Computed values

Formula & System & Functional & Remark & E$_{seg}$ relative to a substitutional site in bulk RuAl (negative if bound) [eV] \\
\hline
W substituting for Al at the coincidence interface of RuAl(110) with Ti-terminated TiN(111) & substituting on the most open Al site, one solute atom per 1.64 nm², matched at 13:21 surface cells, rotated by 11.3°, TiN strained by 1.7% and -1.2% & r2SCAN & not checked against measurements; an idealized interface, with no sites tried inside the TiN & 0.58 \\
Ti substituting for Al at the coincidence interface of RuAl(110) with O-terminated α-quartz SiO2(0001) & substituting for Al 0.8 Å from the interface plane, one solute atom per 1.26 nm², matched at 10:6 surface cells, rotated by 0°, SiO2 strained by 1.1% and -1% & r2SCAN & not checked against measurements; an idealized interface, with no sites tried inside the SiO2; the partner has distorted; may not be fully relaxed; the host has moments that may be an artifact; the interface was relaxed in a higher electronic state & 0.08 \\